Q: What does r²SCAN, at 0 K, by one route give for silver tetraiodozincate (Pmn2$_1$)?
A: The spontaneous polarisation is 23.1 μC/cm².

Task: estimate the r²SCAN result for BaMg2GeSi (I4mm).
Answer: phonon-limited resistivity at 300 K along the best direction in r2SCAN 66.19 μΩ cm, ratio of the highest to the lowest resistivity by direction in r2SCAN 1.01, phonon-limited resistivity at 77 K by Ziman's formula in r2SCAN 10.88 μΩ cm, rise of the phonon-limited resistivity with temperature at 300 K in r2SCAN 0.362 % per K, Drude lifetime of the electrons at 300 K in r2SCAN 20.2 fs and plasma energy in r2SCAN 1.91 eV

Task: estimate the HSE06 result for Rb$_2$GaF$_7$ (P4/mmm).
Answer: computed band gap 4.73 eV

Task: estimate the r²SCAN result for RbPb(CO3)F (P-6m2).
Answer: net magnetic moment 0.00 μB/atom

Q: What does r²SCAN, of the electrons alone, at long wavelengths give for Cu$_2$BeCl$_4$ (I$\bar{4}$2m)?
A: The refractive index is 1.865 and the birefringence is 0.015.

Q: What does DD-r²SCANH with spin-orbit coupling give for MgGa$_2$SiN$_4$ (I$\bar{4}$2m)?
A: The excess of the least direct gap over the band gap by DD-r2SCANH is 0.17 eV.

Task: estimate the r²SCAN+rVV10 result for RbTl$_2$BS$_3$ (P2$_1$/m).
Answer: density 5.54 g/cm³ and cohesive energy 3.78 eV/atom

Q: What does r²SCAN give for Na2Ba2Po2O (I4/mmm)?
A: The density is 5.64 g/cm³, the energy above competing phases is 31 meV/atom and the cohesive energy is 3.66 eV/atom.

Q: What does anisotropic Eliashberg theory in PBEsol give for MgGa2 (Imma)?
A: The superconducting temperature by anisotropic Eliashberg theory is 4.5 K.

Task: estimate the r²SCAN+rVV10 result for K2NaInF6 (Fm-3m).
Answer: computed band gap 6.42 eV

Q: What does r²SCAN give for LaAcAl$_2$O$_6$ (P4/mmm)?
A: The volume is 11.2 Å³/atom.

Q: What does PBEsol give for YSn$_2$ (Cmcm)?
A: The resistivity at 300 K of a square wire 8 nm wide is 28.1 μΩ cm.

Task: estimate the r²SCAN result for MgAuIn (F$\bar{4}$3m).
Answer: width of the clear window above the lowest plasmon 0.00 eV, width of the hyperbolic range of photon energy 0.00 eV, chroma C* 42, lightness L* 92, redness a* -11 and yellowness b* 41

Q: What does r²SCAN+rVV10 give for Cd$_2$SeBr$_2$ (R$\bar{3}$m)?
A: The net magnetic moment is 0.00 μB/atom.

Q: What does r²SCAN+rVV10 give for BaZn$_2$ (Fd$\bar{3}$m)?
A: The net magnetic moment is 0.00 μB/atom.

Q: What does r²SCAN give for ordered Sr$_{0.5}$Ca$_{0.5}$Cu$_2$Si$_2$ (P4/mmm)?
A: The share of sunlight that a flat surface absorbs is 43 %, the plasmonic quality −ε1/ε2 at 555 nm is 0.00, the reflectance at 555 nm is 35 %, the transmittance of daylight through a film 10 nm thick is 44 %, the contrast of the reflectance between polarisations at 555 nm is 3 points and the ratio of the second-greatest to the greatest of the three principal plasma energies is 0.88.

In experiments on SrSnO3 (Pnma), the optical gap is 3.88 eV (orthorhombic, powder, UV-Vis reflectance).
Q: What does HSE06 give for orthorhombic SrSnO3 (Pnma)?
A: The computed band gap is 3.53 eV.

Task: estimate the r²SCAN+rVV10 result for CsAs$_4$O$_6$Br (P6/mmm).
Answer: volume 19.0 Å³/atom

Q: What does rev-vdW-DF2 give for Na4OI2 (I4/mmm)?
A: The density is 3.49 g/cm³ and the energy above competing phases is -5 meV/atom.

Q: What does r²SCAN+rVV10 give for GaPBr (P-3m1)?
A: The volume is 24.8 Å³/atom.

Task: estimate the r²SCAN result for RbLa2CuTeS3 (Cmcm).
Answer: density 4.62 g/cm³, energy above competing phases 15 meV/atom and cohesive energy 4.78 eV/atom

Q: What does at 0 K, r²SCAN+rVV10 give for MoTeO$_5$ (P2$_1$)?
A: The largest clamped Pockels coefficient r is 17.49 pm/V, the largest clamped n³r is 172.9 pm/V and the clamped n³r over the permittivity along the field in the best direction is 12.00 pm/V.

Q: What does r²SCAN+rVV10 give for rubidium cadmium bromide (Pnma) (remark: without LO-TO splitting)?
A: The highest zone-center phonon frequency is 180 cm-1.

Q: What does HSE06 give for KMg$_2$Zn$_2$P$_3$ (R$\bar{3}$m)?
A: The computed least direct gap is 0.94 eV.